Relaxed structures from a DFT study of these cases:
- C on O's site with added H near the interface of amorphous Al2O3 on β-Ga2O3(-201)
- C on O's site near the interface of amorphous Al2O3 on β-Ga2O3(-201)

They can include metastable forms and reference structures, such as a clean host or a free molecule. Learned potentials proposed many of the starting structures, and made any amorphous part.

A periodic cell (Al48CGa60O161), relaxed in HSE06:
270
Lattice="10.5862 0 0 0.3246 10.5813 0 0 0 25.3893" pbc="T T T"
Al 0.469 9.922 0.033
Ga 5.965 8.685 0.114
Ga 3.669 6.658 0.222
Ga 7.834 0.146 0.433
Ga 9.872 2.25 0.363
Ga 1.684 4.237 0.437
O 3.371 4.854 0.815
O 5.442 6.943 0.769
O 7.603 9.076 1.021
O 0.986 2.667 1.071
O 0.399 5.516 1.069
O 4.759 9.958 1.101
O 9.592 0.467 1.178
O 3.88 1.911 1.235
O 6.2 4.014 1.153
O 8.39 6.134 1.167
O 6.645 1.437 1.255
O 2.606 7.693 1.29
O 10.487 8.492 1.317
O 1.844 10.425 1.318
O 8.813 3.388 1.419
Ga 6.445 5.892 2.016
Ga 4.332 3.766 2.086
Ga 2.069 1.605 2.234
Ga 8.685 8.028 2.186
Ga 3.21 9.278 2.166
Ga 1.036 7.192 2.255
Ga 5.057 0.8 2.42
Ga 7.262 2.907 2.479
Ga 9.37 4.952 2.486
Ga 10.838 10.112 2.632
O 4.927 5.32 3.114
O 7.107 7.37 3.14
O 2.751 3.22 3.154
O 3.306 0.393 3.297
O 5.496 2.533 3.333
O 9.888 6.72 3.262
O 7.656 4.644 3.361
O 2.071 6.033 3.431
O 4.284 8.188 3.413
O 1.476 8.837 3.413
O 9.242 9.46 3.441
O 0.613 1.087 3.477
O 6.448 10.258 3.501
O 8.317 1.77 3.595
O 10.519 3.932 3.568
Ga 3.779 6.501 3.966
Ga 5.979 8.541 4.015
Ga 1.653 4.364 4.077
Ga 7.782 0.11 4.155
Ga 9.998 2.272 4.152
Ga 9.751 6.886 5.138
Ga 3.185 0.528 5.16
Ga 5.369 2.658 5.198
Ga 7.553 4.774 5.215
Ga 1.374 8.961 5.257
O 4.889 0.966 5.703
O 7.068 3.086 5.743
O 9.261 5.209 5.717
O 0.845 7.285 5.739
O 3.064 9.435 5.736
O 1.495 4.498 5.939
O 3.665 6.61 5.869
O 5.86 8.705 5.893
O 7.675 0.264 5.992
O 2.062 1.724 5.975
O 9.864 2.399 5.997
O 4.223 3.849 5.958
O 6.404 5.961 5.961
O 8.604 8.054 5.954
O 10.782 10.173 5.979
Ga 4.089 8.355 6.943
Ga 0.489 1.149 6.983
Ga 8.092 2.044 7.019
Ga 2.674 3.266 6.989
Ga 10.278 4.159 6.995
Ga 4.848 5.389 6.966
Ga 1.892 6.243 6.967
Ga 7.045 7.491 6.966
Ga 9.22 9.599 6.98
Ga 6.245 10.494 6.969
O 2.502 7.804 7.942
O 4.696 9.908 7.946
O 9.296 0.791 8
O 6.53 1.461 7.996
O 0.907 2.925 7.995
O 8.714 3.594 8.006
O 3.1 5.045 8.003
O 0.329 5.686 7.996
O 5.262 7.132 7.989
O 7.448 9.236 7.979
O 1.527 0.071 8.19
O 3.725 2.207 8.219
O 5.891 4.327 8.236
O 8.075 6.425 8.222
O 10.242 8.55 8.234
Ga 3.221 0.516 8.738
Ga 5.403 2.656 8.818
Ga 7.571 4.769 8.844
Ga 9.761 6.869 8.799
Ga 1.361 8.981 8.772
Ga 7.326 9.36 9.835
Ga 9.179 0.948 9.854
Ga 0.769 3.074 9.857
Ga 2.993 5.17 9.882
Ga 5.161 7.237 9.867
O 0.292 1.379 10.374
O 2.48 3.487 10.398
O 6.854 7.689 10.412
O 4.68 5.577 10.477
O 8.965 9.884 10.478
O 6.14 10.563 10.543
O 3.073 0.624 10.578
O 8.035 2.163 10.615
O 10.202 4.265 10.641
O 3.979 8.432 10.607
O 1.214 9.115 10.627
O 5.323 2.76 10.695
O 7.469 4.92 10.706
O 1.819 6.36 10.665
O 9.658 7.036 10.66
Ga 1.31 0.298 11.61
Ga 6.494 1.476 11.57
Ga 3.516 2.416 11.634
Ga 4.603 9.992 11.591
Ga 8.638 3.685 11.723
Ga 0.242 5.797 11.667
Ga 7.873 6.669 11.727
Ga 2.424 7.899 11.659
Ga 10.052 8.782 11.688
Ga 5.739 4.531 11.834
O 1.96 1.823 12.583
O 2.816 9.612 12.65
O 10.643 10.357 12.624
O 4.536 1.119 12.654
O 4.112 3.958 12.668
O 6.308 6.132 12.727
O 8.487 8.223 12.671
O 9.753 2.627 12.829
O 9.152 5.495 12.767
O 0.658 7.604 12.797
O 5.641 8.918 12.809
O 7.031 3.488 12.903
O 1.297 4.736 12.857
O 3.427 6.878 12.965
C 7.217 0.738 13.219
Ga 0.853 3.035 13.321
Ga 9.139 0.973 13.373
Ga 2.972 5.173 13.447
Ga 7.324 9.417 13.415
Ga 5.124 7.313 13.46
Al 4.655 1.099 14.395
Al 2.781 9.724 14.41
O 6.513 1.358 14.453
Al 9.221 5.529 14.563
Al 0.551 7.718 14.604
Al 7.089 3.269 14.75
O 4.45 10.077 14.904
O 8.786 3.904 15.085
O 0.238 6.047 15.119
O 1.369 0.279 15.164
O 9.249 1.142 15.243
O 0.962 2.945 15.162
O 5.73 4.43 15.223
O 2.147 8.268 15.182
O 2.952 5.067 15.261
O 8.026 6.631 15.307
O 5.343 7.339 15.318
O 7.294 9.393 15.326
O 3.701 2.268 15.356
O 9.97 8.812 15.462
Al 6.424 6.006 15.843
Al 2.014 1.717 15.965
Al 9.95 2.803 16.04
Al 7.214 0.634 16.131
Al 4.113 3.903 16.097
Al 5.564 9.012 16.171
Al 10.49 10.446 16.22
Al 8.426 8.178 16.344
Al 1.438 5.224 16.432
O 7.303 2.461 16.483
O 5.583 0.173 16.936
Al 2.318 8.378 16.984
O 10.604 4.202 17.133
O 0.139 1.484 17.16
O 3.951 9.065 17.27
O 8.7 10.489 17.306
O 2.673 4.212 17.413
O 6.855 5.301 17.387
O 1.51 6.836 17.363
O 6.766 8.118 17.375
O 1.045 9.558 17.457
O 2.647 1.085 17.551
O 5.045 3.54 17.702
O 9.296 7.17 17.685
Al 4.105 0.148 17.89
Al 6.87 3.427 17.931
Al 1.108 0.518 18.291
Al 8.197 5.907 18.324
Al 3.776 4.136 18.744
Al 0.307 7.391 18.698
Al 10.249 4.076 18.844
O 8.486 4.163 18.762
Al 7.789 0.49 18.924
O 6.679 1.919 19.064
Al 6.644 8.223 19.138
O 10.67 5.718 19.543
O 4.424 0.437 19.633
O 2.109 7.915 19.631
O 4.148 5.565 19.691
O 7.508 6.746 19.721
O 4.938 8.322 19.725
O 0.464 2.868 19.849
O 7.55 9.586 19.756
O 10.307 8.576 19.916
O 1.164 0.194 19.952
O 9.128 0.668 19.975
O 3.482 2.928 20
Al 3.603 7.184 20.145
Al 5.26 2.079 20.234
Al 1.936 3.051 20.822
Al 1.246 9.114 20.823
Al 4.443 9.716 20.782
Al 10.532 1.263 20.935
O 5.824 3.713 20.948
Al 9.081 9.569 20.912
Al 5.027 5.289 21.341
Al 0.314 5.783 21.297
Al 7.991 6.467 21.406
O 1.663 4.639 21.663
O 2.934 9.428 21.746
O 9.23 5.196 21.826
O 4.091 6.853 21.821
O 5.455 1.462 21.93
O 8.66 7.997 21.933
O 10.625 10.209 21.936
O 1.559 1.817 21.963
O 0.899 7.278 21.994
O 6.405 6.233 22.072
O 5.552 9.315 22.082
O 9.497 2.187 22.261
O 8.161 10.5 22.357
Al 5.612 3.114 22.746
O 4.286 4.379 22.745
Al 6.171 0.057 22.753
Al 5.485 7.641 22.828
Al 8.887 3.711 22.916
Al 9.275 0.625 23.239
Al 2.65 4.751 23.163
O 7.186 3.678 23.488
Al 3.104 9.404 23.544
Al 1.731 1.715 23.688
Al 0.977 7.355 23.723
Al 8.627 8.289 23.679
O 6.918 7.961 23.986
O 3.049 0.525 24.094
O 2.053 3.406 24.146
O 2.202 6.125 24.208
O 9.865 7.032 24.241
O 4.27 8.163 24.183
O 1.53 8.936 24.252
O 0.239 1.014 24.368
O 5.266 2.393 24.387
O 9.74 4.146 24.416
O 9.428 9.712 24.417
O 6.187 10.488 24.499
O 8.26 1.661 24.686
Al 4.482 0.957 25.149
Al 6.804 2.86 25.148
Al 9.582 5.655 25.305

A periodic cell (Al48CGa60O161, charge -1, net moment 1 μB), relaxed in HSE06:
270
Lattice="10.5862 0 0 0.3246 10.5813 0 0 0 25.3893" pbc="T T T"
Al 0.461 9.939 0.025
Ga 5.968 8.687 0.113
Ga 3.671 6.662 0.219
Ga 9.872 2.256 0.349
Ga 7.831 0.15 0.419
Ga 1.684 4.239 0.441
O 3.372 4.857 0.816
O 5.445 6.944 0.768
O 7.606 9.08 1.019
O 0.984 2.67 1.072
O 0.397 5.519 1.064
O 4.761 9.957 1.102
O 9.593 0.469 1.169
O 3.881 1.911 1.24
O 6.203 4.02 1.161
O 8.391 6.135 1.163
O 6.649 1.438 1.261
O 2.609 7.695 1.289
O 10.488 8.496 1.31
O 1.845 10.429 1.316
O 8.808 3.389 1.409
Ga 6.448 5.891 2.016
Ga 4.335 3.766 2.085
Ga 2.072 1.605 2.231
Ga 8.688 8.03 2.18
Ga 3.212 9.28 2.167
Ga 1.037 7.195 2.253
Ga 5.063 0.797 2.422
Ga 7.266 2.904 2.484
Ga 9.373 4.951 2.481
Ga 10.841 10.112 2.625
O 2.754 3.22 3.149
O 4.929 5.319 3.113
O 7.112 7.37 3.135
O 3.311 0.39 3.298
O 5.5 2.53 3.334
O 9.892 6.721 3.257
O 7.662 4.642 3.36
O 2.075 6.029 3.423
O 4.291 8.184 3.408
O 1.48 8.836 3.409
O 9.249 9.459 3.435
O 0.618 1.085 3.471
O 6.457 10.253 3.497
O 8.328 1.764 3.588
O 10.524 3.926 3.556
Ga 3.782 6.499 3.965
Ga 5.985 8.537 4.016
Ga 1.655 4.362 4.074
Ga 7.79 0.105 4.156
Ga 10.006 2.268 4.152
Ga 9.758 6.884 5.138
Ga 3.195 0.519 5.165
Ga 5.379 2.648 5.202
Ga 7.564 4.769 5.218
Ga 1.38 8.954 5.256
O 4.902 0.953 5.693
O 7.082 3.076 5.728
O 9.277 5.203 5.701
O 0.859 7.272 5.723
O 3.074 9.42 5.724
O 1.502 4.485 5.933
O 3.673 6.599 5.863
O 8.612 8.056 5.946
O 5.869 8.699 5.889
O 7.689 0.256 5.988
O 2.066 1.713 5.97
O 9.881 2.389 5.992
O 4.23 3.837 5.955
O 6.414 5.957 5.956
O 10.794 10.166 5.981
Ga 4.096 8.349 6.942
Ga 0.504 1.135 6.998
Ga 8.109 2.033 7.015
Ga 2.681 3.25 6.992
Ga 10.294 4.149 6.989
Ga 4.857 5.382 6.963
Ga 1.899 6.235 6.965
Ga 7.056 7.49 6.969
Ga 9.232 9.592 6.993
Ga 6.255 10.483 6.974
O 2.513 7.792 7.934
O 4.696 9.9 7.934
O 9.315 0.782 7.997
O 6.536 1.457 7.97
O 0.919 2.909 7.999
O 8.723 3.598 7.967
O 3.105 5.027 7.995
O 0.34 5.677 7.984
O 5.272 7.127 7.98
O 7.458 9.232 7.982
O 1.551 0.056 8.203
O 3.732 2.18 8.208
O 5.903 4.313 8.214
O 8.094 6.42 8.205
O 10.271 8.525 8.214
Ga 3.244 0.498 8.779
Ga 5.407 2.644 8.8
Ga 7.585 4.761 8.821
Ga 9.776 6.856 8.808
Ga 1.378 8.965 8.787
Ga 9.184 0.937 9.866
Ga 0.79 3.045 9.874
Ga 2.988 5.147 9.877
Ga 5.171 7.255 9.863
Ga 7.326 9.373 9.858
O 0.302 1.354 10.391
O 2.501 3.46 10.399
O 4.685 5.577 10.429
O 6.866 7.689 10.409
O 9.014 9.835 10.42
O 8.037 2.223 10.483
O 6.081 10.57 10.469
O 3.083 0.626 10.62
O 10.225 4.257 10.622
O 3.988 8.433 10.609
O 1.244 9.084 10.633
O 5.302 2.759 10.661
O 7.487 4.932 10.669
O 1.833 6.336 10.665
O 9.678 7.004 10.661
Ga 6.499 1.504 11.526
Ga 1.345 0.281 11.635
Ga 4.634 9.99 11.637
Ga 3.519 2.402 11.688
Ga 8.664 3.662 11.664
Ga 5.71 4.543 11.738
Ga 0.256 5.774 11.692
Ga 7.889 6.636 11.722
Ga 2.448 7.876 11.668
Ga 10.062 8.76 11.706
O 1.953 1.825 12.625
O 10.743 10.291 12.647
O 4.604 1.147 12.716
O 6.958 3.42 12.739
O 4.124 3.963 12.659
O 6.311 6.094 12.701
O 8.523 8.141 12.681
O 2.871 9.596 12.672
C 7.466 0.508 12.799
O 9.741 2.615 12.824
O 9.138 5.421 12.78
O 0.686 7.536 12.79
O 5.647 8.885 12.824
O 1.305 4.692 12.859
O 3.451 6.84 12.958
Ga 9.202 0.923 13.338
Ga 0.822 3.019 13.403
Ga 7.348 9.375 13.398
Ga 2.968 5.149 13.463
Ga 5.144 7.273 13.478
Al 2.81 9.722 14.437
Al 4.681 1.185 14.499
Al 6.91 3.365 14.516
Al 9.154 5.475 14.599
Al 0.569 7.636 14.6
O 6.313 1.742 14.992
O 4.467 10.132 14.96
O 8.56 3.856 15.096
O 0.203 5.967 15.124
O 1.327 0.229 15.171
O 9.145 1.008 15.223
O 0.768 2.908 15.234
O 5.682 4.501 15.22
O 2.174 8.227 15.161
O 2.894 5.027 15.272
O 8.03 6.646 15.335
O 5.343 7.347 15.326
O 7.273 9.433 15.289
O 3.552 2.287 15.371
O 10.007 8.747 15.413
Al 6.445 6.044 15.914
Al 1.881 1.703 16.016
Al 7.338 0.644 16.092
Al 4.079 3.878 16.102
Al 9.66 2.696 16.209
Al 5.591 9.032 16.171
Al 10.523 10.351 16.173
Al 1.373 5.143 16.447
Al 8.462 8.289 16.414
Al 2.354 8.301 16.957
O 5.669 0.108 17.079
O 0.143 1.366 17.145
O 7.983 2.224 17.1
O 10.497 4.161 17.189
O 8.741 10.191 17.237
O 3.963 9.029 17.27
O 2.666 4.172 17.439
O 6.923 5.235 17.401
O 1.52 6.776 17.354
O 6.759 8.053 17.358
O 1.056 9.439 17.467
O 2.631 1.019 17.556
O 5.1 3.508 17.681
O 9.316 7.188 17.709
Al 4.115 0.121 17.911
Al 6.98 3.397 18.086
Al 1.106 0.408 18.284
Al 8.199 5.95 18.353
Al 3.82 4.113 18.731
Al 0.33 7.422 18.68
Al 7.796 0.553 18.789
Al 10.217 4.109 18.912
O 8.467 4.264 18.979
Al 6.638 8.274 19.114
O 6.624 1.922 19.184
O 10.708 5.747 19.559
O 2.113 7.906 19.643
O 4.37 0.438 19.669
O 4.175 5.557 19.678
O 7.483 6.804 19.725
O 4.933 8.336 19.724
O 7.55 9.64 19.7
O 9.13 0.689 19.895
O 0.451 2.883 19.875
O 10.308 8.584 19.922
O 1.161 0.178 19.959
O 3.483 2.941 20.013
Al 3.616 7.175 20.12
Al 5.213 2.062 20.282
Al 1.931 3.069 20.822
Al 1.232 9.107 20.84
Al 9.056 9.612 20.849
Al 4.412 9.71 20.794
Al 10.516 1.278 20.894
O 5.805 3.716 20.99
Al 0.323 5.819 21.303
Al 5.028 5.296 21.35
Al 7.987 6.494 21.392
O 1.663 4.659 21.675
O 9.237 5.235 21.842
O 4.093 6.862 21.808
O 2.914 9.43 21.77
O 8.646 8.03 21.917
O 10.596 10.243 21.916
O 5.399 1.473 21.982
O 1.565 1.828 21.96
O 0.899 7.314 22.009
O 6.409 6.24 22.079
O 5.536 9.322 22.09
O 9.487 2.208 22.244
O 8.142 10.535 22.332
Al 6.157 0.067 22.75
Al 5.603 3.133 22.769
O 4.287 4.412 22.781
Al 5.483 7.646 22.822
Al 8.884 3.734 22.903
Al 9.264 0.641 23.21
Al 2.644 4.761 23.171
O 7.188 3.694 23.501
Al 3.104 9.411 23.555
Al 1.731 1.721 23.679
Al 0.973 7.37 23.736
Al 8.624 8.304 23.659
O 6.917 7.973 23.983
O 3.049 0.533 24.105
O 2.051 3.411 24.15
O 2.193 6.136 24.216
O 9.859 7.046 24.241
O 4.267 8.162 24.187
O 1.527 8.95 24.263
O 0.235 1.026 24.359
O 5.269 2.414 24.414
O 9.742 4.152 24.411
O 9.419 9.727 24.402
O 6.19 10.498 24.503
O 8.258 1.669 24.683
Al 4.487 0.968 25.15
Al 6.817 2.873 25.154
Al 9.582 5.662 25.298

A periodic cell (Al48CGa60O161, charge -2), relaxed in HSE06:
270
Lattice="10.5862 0 0 0.3246 10.5813 0 0 0 25.3893" pbc="T T T"
Al 0.46 9.946 0.022
Ga 5.968 8.691 0.111
Ga 3.671 6.667 0.22
Ga 9.87 2.261 0.347
Ga 7.828 0.155 0.413
Ga 1.683 4.242 0.444
O 3.372 4.861 0.817
O 5.446 6.946 0.765
O 7.607 9.084 1.015
O 0.982 2.672 1.071
O 0.397 5.524 1.062
O 4.762 9.961 1.101
O 9.592 0.472 1.165
O 3.88 1.915 1.242
O 6.201 4.026 1.165
O 8.391 6.139 1.161
O 6.648 1.443 1.262
O 2.607 7.7 1.288
O 10.488 8.499 1.307
O 1.845 10.433 1.315
O 8.803 3.394 1.404
Ga 6.445 5.893 2.018
Ga 4.334 3.769 2.09
Ga 2.07 1.607 2.233
Ga 8.687 8.034 2.178
Ga 3.211 9.283 2.171
Ga 1.036 7.2 2.257
Ga 5.061 0.8 2.427
Ga 7.264 2.907 2.489
Ga 9.369 4.955 2.482
Ga 10.84 10.115 2.624
O 2.75 3.224 3.147
O 4.927 5.323 3.112
O 7.109 7.373 3.129
O 3.308 0.391 3.299
O 5.497 2.533 3.336
O 9.89 6.724 3.255
O 7.661 4.644 3.361
O 2.077 6.028 3.417
O 4.292 8.182 3.401
O 1.477 8.838 3.408
O 9.246 9.462 3.428
O 0.615 1.088 3.466
O 10.525 3.926 3.547
O 6.458 10.252 3.491
O 8.33 1.763 3.582
Ga 3.78 6.501 3.971
Ga 5.984 8.537 4.019
Ga 1.653 4.364 4.079
Ga 7.789 0.106 4.159
Ga 10.006 2.27 4.155
Ga 9.753 6.885 5.142
Ga 3.192 0.516 5.173
Ga 5.377 2.647 5.211
Ga 7.563 4.768 5.226
Ga 1.374 8.955 5.262
O 4.903 0.947 5.684
O 7.085 3.07 5.719
O 9.28 5.198 5.69
O 0.861 7.265 5.71
O 3.074 9.412 5.711
O 1.501 4.483 5.933
O 3.67 6.596 5.863
O 8.603 8.058 5.936
O 5.863 8.693 5.885
O 7.684 0.256 5.986
O 2.064 1.714 5.969
O 9.882 2.39 5.99
O 4.225 3.837 5.955
O 6.408 5.954 5.956
O 10.786 10.17 5.97
Ga 4.09 8.344 6.945
Ga 0.498 1.135 7.006
Ga 8.105 2.033 7.022
Ga 2.681 3.246 7.006
Ga 10.293 4.148 6.994
Ga 4.855 5.377 6.977
Ga 1.894 6.234 6.971
Ga 7.051 7.49 6.976
Ga 9.226 9.593 7
Ga 6.251 10.482 6.98
O 2.505 7.793 7.927
O 4.685 9.9 7.918
O 9.311 0.782 7.991
O 6.53 1.458 7.964
O 0.917 2.908 8.001
O 8.717 3.603 7.954
O 3.101 5.025 7.996
O 0.334 5.678 7.978
O 5.266 7.122 7.981
O 7.45 9.229 7.976
O 1.552 0.045 8.186
O 3.74 2.172 8.206
O 5.904 4.298 8.213
O 8.097 6.412 8.189
O 10.279 8.51 8.187
Ga 3.24 0.492 8.787
Ga 5.41 2.633 8.833
Ga 7.583 4.76 8.828
Ga 9.771 6.856 8.817
Ga 1.372 8.963 8.796
Ga 9.174 0.93 9.876
Ga 0.785 3.04 9.888
Ga 2.985 5.141 9.888
Ga 5.162 7.252 9.877
Ga 7.317 9.372 9.868
O 0.299 1.342 10.367
O 2.505 3.449 10.389
O 4.686 5.563 10.419
O 6.865 7.679 10.388
O 9.029 9.805 10.36
O 6.05 10.563 10.437
O 8.034 2.233 10.462
O 3.057 0.614 10.615
O 10.219 4.258 10.62
O 3.969 8.429 10.601
O 1.232 9.078 10.634
O 5.316 2.736 10.687
O 7.492 4.942 10.665
O 1.826 6.33 10.663
O 9.674 7 10.661
Ga 6.54 1.444 11.524
Ga 1.318 0.28 11.649
Ga 4.612 10 11.646
Ga 3.505 2.394 11.706
Ga 8.647 3.669 11.676
Ga 0.247 5.773 11.7
Ga 7.88 6.642 11.732
Ga 2.435 7.874 11.673
Ga 10.035 8.774 11.718
Ga 5.707 4.539 11.754
O 1.91 1.835 12.6
O 10.704 10.307 12.637
O 4.498 1.119 12.733
O 4.112 3.963 12.655
O 6.292 6.118 12.677
O 8.5 8.153 12.67
O 2.848 9.585 12.677
O 9.723 2.612 12.814
O 6.978 3.51 12.763
O 9.145 5.427 12.792
O 0.681 7.531 12.787
O 5.629 8.883 12.802
O 1.298 4.683 12.862
C 7.311 0.637 12.995
O 3.444 6.832 12.956
Ga 9.097 0.926 13.309
Ga 0.793 3.011 13.41
Ga 7.331 9.445 13.353
Ga 2.961 5.142 13.47
Ga 5.138 7.282 13.478
Al 2.839 9.715 14.442
Al 4.739 1.169 14.495
Al 6.916 3.342 14.523
Al 9.161 5.448 14.613
Al 0.584 7.618 14.594
O 4.496 10.117 14.98
O 8.568 3.829 15.131
O 0.214 5.95 15.129
O 1.348 0.209 15.178
O 9.174 1.007 15.236
O 6.237 1.846 15.218
O 0.778 2.899 15.242
O 5.682 4.518 15.205
O 2.193 8.21 15.154
O 2.901 5.013 15.277
O 8.042 6.624 15.338
O 5.344 7.34 15.325
O 7.288 9.389 15.292
O 3.552 2.272 15.355
O 10.031 8.728 15.404
Al 6.449 6.038 15.908
Al 7.374 0.607 16.019
Al 1.905 1.691 16.008
Al 4.105 3.853 16.084
Al 9.681 2.663 16.224
Al 5.616 9.012 16.171
Al 10.537 10.336 16.162
Al 1.383 5.121 16.447
Al 8.475 8.281 16.391
Al 2.37 8.28 16.944
O 5.703 0.041 17.128
O 0.178 1.347 17.15
O 8.047 2.165 17.199
O 10.506 4.149 17.197
O 8.773 10.159 17.206
O 3.97 9 17.28
O 2.666 4.154 17.441
O 6.934 5.213 17.391
O 1.537 6.761 17.359
O 6.771 8.002 17.355
O 1.069 9.408 17.473
O 2.658 0.995 17.553
O 5.106 3.512 17.681
O 9.329 7.183 17.704
Al 4.135 0.092 17.915
Al 6.989 3.391 18.085
Al 1.137 0.382 18.271
Al 8.19 5.963 18.34
Al 7.815 0.607 18.716
Al 3.825 4.115 18.722
Al 0.337 7.433 18.662
Al 10.216 4.123 18.913
O 8.47 4.286 18.996
Al 6.651 8.297 19.096
O 6.612 1.94 19.198
O 10.723 5.757 19.561
O 4.365 0.443 19.679
O 4.181 5.56 19.678
O 7.484 6.82 19.72
O 2.123 7.913 19.656
O 4.948 8.346 19.729
O 7.564 9.668 19.666
O 9.128 0.706 19.876
O 0.447 2.899 19.886
O 10.314 8.592 19.916
O 1.165 0.185 19.953
O 3.487 2.954 20.019
Al 3.63 7.182 20.11
Al 5.208 2.068 20.285
Al 1.933 3.08 20.821
Al 1.234 9.116 20.834
Al 9.052 9.638 20.811
Al 4.413 9.714 20.796
Al 10.514 1.29 20.872
O 5.804 3.724 21.007
Al 0.328 5.831 21.299
Al 5.031 5.304 21.352
Al 7.991 6.506 21.38
O 1.666 4.669 21.681
O 9.24 5.249 21.844
O 4.1 6.873 21.804
O 2.915 9.441 21.776
O 8.644 8.045 21.905
O 10.594 10.259 21.905
O 5.393 1.484 21.992
O 1.573 1.838 21.959
O 0.898 7.324 22.014
O 6.416 6.248 22.078
O 5.536 9.332 22.095
O 9.487 2.22 22.243
O 8.14 10.547 22.327
Al 6.158 0.079 22.748
Al 5.603 3.144 22.774
O 4.291 4.43 22.795
Al 5.489 7.654 22.817
Al 8.885 3.746 22.899
Al 9.268 0.647 23.196
Al 2.644 4.769 23.175
O 7.191 3.705 23.508
Al 8.626 8.315 23.644
Al 3.107 9.419 23.556
Al 1.733 1.728 23.676
Al 0.973 7.379 23.737
O 6.92 7.981 23.981
O 3.051 0.541 24.109
O 2.052 3.417 24.154
O 2.194 6.145 24.219
O 9.858 7.056 24.24
O 4.27 8.169 24.188
O 1.529 8.958 24.265
O 0.237 1.033 24.356
O 5.271 2.424 24.421
O 9.743 4.161 24.41
O 9.421 9.735 24.394
O 6.195 10.507 24.504
O 8.258 1.676 24.684
Al 4.491 0.976 25.153
Al 6.821 2.882 25.158
Al 9.582 5.67 25.296
